ordered Sn$_{0.5}$Ge$_{0.25}$Si$_{0.25}$O$_{2}$ [I$\bar{4}$]; SevenNet-0 (machine-learned potential) (remark: without LO-TO splitting); top zone-centre optical mode 810 cm⁻¹
ZnSbP [P3m1]; DFT (r2SCAN); average volume per atom 20.0 Å^3/atom
NbV$_{4}$Pd$_{5}$ [P4/mmm]; DFT (r2SCAN); formation energy from the elements -0.21 eV/atom
Hg3Zn5S7Se [P3m1]; PET-MAD-S 1.6 (machine-learned potential) (remark: without LO-TO splitting); top zone-centre optical mode 331 cm⁻¹
Cd$_{2}$PbSiBi$_{4}$ [I$\bar{4}$2m]; PET-OMat-S (machine-learned potential) (remark: without LO-TO splitting); top zone-centre optical mode 282 cm⁻¹
Fe$_{2}$Pd [P$\bar{3}$m1], in the Fe$_{2}$Ni lattice; WC; computed band gap 0.00 eV
La$_{3}$Cu$_{4}$Ga$_{4}$ [I$\bar{4}$3m]; PET-OMat-S (machine-learned potential); incompressibility 74 GPa
4Hc-TaSe$_{2}$ [P6$_{3}$mc], under +6.75% shear between [11$\bar{2}$0] and [0001]; rev-vdW-DF2; DOS within ~0.4 eV of E$_{F}$ 0.680 states/eV per atom; strain energy E$_{s}$ 3.145 meV/atom; shear stress -0.011 GPa
VTe [Cmcm], -1.2% uniaxial strain along [100]; hybrid DFT (HSE06); computed band gap 0.37 eV
Nb5Sn [Cmmm]; DFT (r2SCAN); incompressibility 169 GPa
SrAuIn [Pnma], (001) in-plane biaxial strain of +0.75%; PET-OMat-S (machine-learned potential); average volume per atom 27.2 Å^3/atom
NaAlSe$_{2}$ [P$\bar{3}$m1]; mTASK; directionally averaged hole effective mass (harmonic mean) 0.645 mₑ
Y3Sc3C2 [C2/m], C2/m order with 61% unlike pairs; r2SCAN+SOC; average volume per atom 22.7 Å^3/atom
Ba$_{2}$SrZr$_{3}$O$_{9}$ [Pmm2]; SCAN (remark: doubtful: it includes the strain energy of another functional's geometry); formation energy from the elements -3.67 eV/atom
ordered Sn$_{0.5}$Ge$_{2}$Si$_{0.5}$N$_{4}$ [I$\bar{4}$]; PET-OMat-S (machine-learned potential); incompressibility 178 GPa
ordered YSc$_{0.5}$Ga$_{0.5}$N$_{2}$ [Pmmm]; vdW-DF-C09 (remark: doubtful: it includes the strain energy of another functional's geometry); formation energy from the elements -1.69 eV/atom